Computed values

1. Al₈Mo₂W (space group C2/m, No. 12): PET-MAD-S 1.6 (machine-learned potential) compression modulus 145 GPa
2. Cu₃Pt₂Co (space group Pmmm, No. 47): DFT (LDA) compression modulus 234 GPa
3. Y2Mn2Ga2Si (space group C2/m): PET-OMat-S (machine-learned potential) compression modulus 76 GPa
4. In₄CuNi₂ (space group R-3m, No. 166): DFT-r2SCAN compression modulus 87 GPa
5. Sc₄GeTe₃ (space group Cmmm, No. 65), 42% unlike-species pairs, Immm ordering: MACE-MPA-0 (machine-learned potential) compression modulus 61 GPa
6. ZnCo₃Ti₂ (space group R-3m, No. 166): DFT-r2SCAN compression modulus 201 GPa
7. NaKPo (space group P4/nmm, No. 129): DFT-PBEsol compression modulus 16 GPa
8. Sc₂NaSbO₆ (space group R3, No. 146), in the unit cell of NaSc₂BiO₆: SevenNet-0 (machine-learned potential) compression modulus 96 GPa
9. CaI2 (space group Pnma): DFT-r2SCAN compression modulus 13 GPa
10. hafnium monosilicide (space group Fm-3m, No. 225): MACE-MPA-0 (machine-learned potential) compression modulus 112 GPa
11. B₃Al₄As₆P (space group Imm2, No. 44): PET-OMAD-S (machine-learned potential) compression modulus 91 GPa
12. Al₄CoRu₂ (space group R-3m, No. 166): DFT-r2SCAN compression modulus 168 GPa
13. Al₄In₃LiCa₂ (space group P-4m2, No. 115): MACE-MPA-0 (machine-learned potential) compression modulus 42 GPa
14. PbS (space group I4/mmm): rev-vdW-DF2 (remark: doubtful: two programs disagree under rev-vdW-DF2) compression modulus 57 GPa; vs experiment: PbS (Fm-3m): bulk modulus 52.8 GPa
15. PtCoLaSi₂ (space group P4/nmm, No. 129), in the unit cell of LaIrPtSi₂: DFT-PBEsol compression modulus 120 GPa
16. ZnKRbSe (space group F-43m, No. 216): DFT-PBEsol compression modulus 17 GPa
17. ordered Mg₀.₄Cd₀.₆S₀.₈Se₀.₂ (space group I-4m2, No. 119): PET-OMat-S (machine-learned potential) compression modulus 52 GPa
18. Nb₂Na₂Se₃O (space group P3m1, No. 156): DFT-PBEsol compression modulus 79 GPa
19. MnFeGe (space group Pmmn): DFT (LDA) compression modulus 167 GPa
20. Pt₃Hf₂ (space group Cmcm, No. 63): PET-MAD-S 1.6 (machine-learned potential) compression modulus 155 GPa
21. Zn₂Co₅Fe (space group I4/mmm, No. 139): MACE-MPA-0 (machine-learned potential) compression modulus 175 GPa
22. AlCuCo (space group I4mm, No. 107): PET-OMat-S (machine-learned potential) compression modulus 152 GPa
23. Pd₂Ni₂Co (space group I4/mmm, No. 139): MACE-MPA-0 (machine-learned potential) compression modulus 189 GPa
24. MgSb2O6 (space group P-31m): vdW-DF2 compression modulus 109 GPa
25. Ta2AuAl (space group I4/mmm): DFT-r2SCAN compression modulus 191 GPa
26. CrNb₇ (space group I4/mmm, No. 139): GFN1-xTB (tight binding) compression modulus 122 GPa
27. Be3Cd3SeTe5 (space group P3m1): DFT-r2SCAN compression modulus 49 GPa
28. NiZn₇ (space group Fm-3m, No. 225): DFT-PBEsol compression modulus 115 GPa
29. Ba₂KO₆Br (space group Fm-3m, No. 225): DFT (LDA) compression modulus 97 GPa
30. ordered MgSe₀.₇₅S₀.₂₅ (space group P-43m, No. 215): DFT-PBEsol compression modulus 50 GPa
31. Cu₃RuMg₄ (space group P4/mmm, No. 123): DFT-PBEsol compression modulus 89 GPa
32. HfPdCuIn (space group F-43m): DFT-PBEsol compression modulus 152 GPa